Compound; Space group; System; Functional; Calculated band gap [eV]; observed
BaMgOPo; No. 186; +1% biaxial strain in the (0001) plane; HISS+SOC; 2.11; -
Ag2CaPbCl6; R3; -; HSE06; 4.42; -
LuTlS2 (lutetium thallium sulfide); No. 166; on the lattice of LuTlSe2; PBE0@PBE; 2.49; -
Sc2GaN3 (scandium gallium nitride); No. 15; -; GW (G₀W₀@HSE06); 2.14; -
Al6WO12 (aluminum tungsten oxide); No. 148; -; DD-RSH-CAM; 5.96; -
Ti3P4 (titanium phosphide); No. 62; -; HSE12; 0.00; -
BeNaAgSiSe4; No. 82; -; DD-RSH-CAM; 3.13; -
Cs2Cd2SSe2; No. 12; -2% biaxial strain in the (100) plane; HSE06; 2.33; -
intermetallic YScZn2; No. 123; -; HSEsol; 0.00; -
In2Ga2AlN5 (indium gallium aluminum nitride); No. 160; -; PBEsol; 0.48; -
high-pressure clinoenstatite (MgSiO3); -; at 2 GPa; HSE06; 6.73; MgSiO3 (enstatite, Pbca) at ambient pressure: band gap = 8.8 eV (300 K, normal-incidence specular reflectance)
Na2AcYTe2S2; P2/m; -; HSE06; 2.33; -
PtZn2Si (platinum zinc silicide); No. 194; on the lattice of PtZn2Al; HSE06; 0.00; -
CdMg2S2Se; No. 160; at 8 GPa; HSE06; 2.84; -
intermetallic Cr2PtAu5; No. 139; -; PBEsol+DMFT; 0.00; -
intermetallic TaRuCoMg; No. 216; on the lattice of TaRuCoZn; HISS; 0.00; -